First-principles data

Compound	Symmetry	Case	Theory	Result
La2PtCuN	P4/mmm, no. 123	-	GGA-PBEsol	volume 19.4 Å³/atom
Bi2LuO4F	C2/m, no. 12	-	r²SCAN	mean electron mass 0.42 m_e
Co9Al2Ga	Immm	-	r²SCAN	net moment 1.23 μB/atom
Zn4Se3Te	Pmm2, no. 25	+3.6% shear strain between [100] and [001]	r²SCAN+rVV10	lowest optical phonon at the zone centre (negative if imaginary) 52.53 cm⁻¹